DFT results

## monoclinic HfTeS [C2/m], temperature: 600, bands: hse06
Boltzmann transport with scattering in proportion to the density of states (r2SCAN's bands fitted to HSE06's, with spin-orbit coupling) results
S (undoped, T = 600 K, τ⁻¹ ∝ DOS): 134 uV/K